Simulation summary

* WPt₃Cu₂ (P4/mmm), (101) surface, d_slab = 10.7 Å: DFT-LDA (remark: doubtful: it includes the strain energy of another functional's geometry) surface energy per unit area 2.93 J/m²
* VMo2CrO6 (R3): DFT (PBEsol) unit-cell edge length a 4.612 angstrom, c-axis length 15.67 angstrom
* NbAu4Ag (P4/mmm), (110) surface, 8.1 Å film: MS-PBEl WF 4.59 eV
* YFe4Si2 (P42/mnm), (100) surface, 3.5 Å film: DFT (PBEsol) average nearest-neighbour interatomic distance 2.290 angstrom, height difference between the highest and lowest nuclei in the film 2.876 angstrom, min. internuclear distance 2.162 angstrom
* Sb₇PS₁₂ (Pm): r2SCAN+D3(BJ) formation enthalpy -0.33 eV atom⁻¹
* La₃GeSe₂ (C2/m), Si-on-Ge substitution, 1-in-5 replacement: AM05 near-Fermi-level density of states (DOS, window half-width ≈ 0.4 eV) 0.379 states/eV per atom
* SrCu (Pnma), neutral vacancy on the Cu sublattice (site 1 of 2), 32-atom simulation cell, Cu-rich chemical potentials: BEEF-vdW (remark: doubtful: it includes the strain energy of another functional's geometry) formation energy E_f 0.43 eV
* Ba₂LaRuO₆ (R3̄), Cl-on-O substitution, 1-in-18 replacement: HSE06 hybrid DFT (remark: not the ground state) calculated energy gap between occupied and unoccupied states 0.429 eV, total spin magnetic moment of the cell 8 μ_B, max. atomic spin moment m_s 2.206 μ_B
* SrRh2SiGe (I4mm), neutral Si vacancy, 25-atom cell: r2SCAN+SOC near-Fermi-level density of states (DOS, window half-width ≈ 0.4 eV) 0.378 states/eV per atom
* Nb₄WMo₅ (P4/mmm): HSE06 hybrid DFT calculated bandgap 0.00 eV
* Ruddlesden-Popper Ba₂ZrO₄, S-on-O substitution (next to 2 Zr), 1-in-20 replacement: HSE06 hybrid DFT calculated largest spacing between adjacent energy levels near the Fermi level 4.199 eV, calculated energy gap between occupied and unoccupied states 4.199 eV
* Cd5ZnS3Se3 (Cm), neutral Cd vacancy (site 4 of 5), 24-atom cell: r2SCAN meta-GGA average displacement of first-nearest-neighbor atoms away from the defect site -0.094 angstrom, maximum host-atom displacement 0.208 angstrom
* Zr6PtPd (I4/mmm): MACE-MPA-0 (machine-learned potential) lowest zone-center optical phonon frequency (negative if imaginary) 46.60 1/cm
* PtPdTe₄ (C2/m), (110) surface, d_slab = 7.9 Å: HISS (remark: doubtful: it includes the strain energy of another functional's geometry) surface energy per unit area 0.63 J/m²
* SrB₄O₇ (Pmn2₁), Zn-on-B substitution (site 2 of 2), 1-in-16 replacement: HSE06 hybrid DFT unit-cell edge length a 10.87 angstrom, unit cell dimension b 4.482 angstrom, c-axis length 4.290 angstrom, average distance from the dopant site to its 4 nearest neighbors 1.869 angstrom, per-atom volume change ΔV/V_0 4.010 %
* Sr3Ca5 (Cmmm), Y substituting for Sr (next to 10 Ca and 2 Sr), 16.7% Y: r2SCAN meta-GGA near-Fermi-level density of states (DOS, window half-width ≈ 0.4 eV) 1.215 states/eV per atom
* Mg₂HgZnTe₄ (P3m1), (112̄0) surface, d_slab = 9.0 Å: HSE06 hybrid DFT calculated bandgap 2.42 eV
* BeAs₂ (P2₁/c), neutral interstitial As, 48 atoms per supercell: N12-SX calculated largest spacing between adjacent energy levels near the Fermi level 1.023 eV, calculated energy gap between occupied and unoccupied states 1.023 eV, total spin magnetic moment of the cell 1 μ_B, max. atomic spin moment m_s 0.340 μ_B
* Cs₃TeO₃F₃ (R3), Cl-on-O substitution, 1-in-9 replacement: DFT (PBEsol) total spin magnetic moment of the cell 1 μ_B, max. atomic spin moment m_s 0.155 μ_B
* B2 RhAl, Co-on-Rh substitution, 1-in-16 replacement: BEEF-vdW substitution energy 1.11 eV
* RhPd₃As₈ (R3̄), In-on-Pd substitution, 1-in-6 replacement: MS0 (remark: doubtful: it includes the strain energy of another functional's geometry) substitution energy 1.85 eV
* BaSn2F5I (Pmma), O substituting for F (site 3 of 3), 1 in 20: WC (remark: doubtful: it includes the strain energy of another functional's geometry) substitution energy 3.34 eV
* Sr₂Au₃Ga₆ (P6̄2m): MACE-MPA-0 (machine-learned potential) lowest zone-center optical phonon frequency (negative if imaginary) 43.62 1/cm
* TiTaSb (I4/mmm), (100) surface, d_slab = 6.0 Å: PET-MAD-S 1.6 (machine-learned potential) surface energy per unit area 1.80 J/m²